Calculated properties

Compound, System, Theory, Remark, Reaction energy (from the separated reactants to the adsorbed products) [eV], Reaction energy (from the separated reactants to the separated products) [eV], Desorption energy of the gaseous product [eV]
"SiOCH, modeled as methylated amorphous SiO2 with 2.8 Si-CH3 and 1.4 OH per nm²", "reaction O-H* + AsH3 → O-AsH2* + H2, slab cell with a surface area of 1.45 nm²", r2SCAN+rVV10, not checked against measurements; one patch of a glass that a learned potential made; the slab may have a lower form, 0.27, 0.31, 0.05